Computed values

Formula & Space group & System & Functional & γ$_{surf}$ [J/m^2] \\
\hline
Sn$_2$Be$_2$AsP$_3$ & C2, monoclinic & (0 0 1) slab, outermost layer half a layer of As, subsurface Sn & r2SCAN & 1.03 \\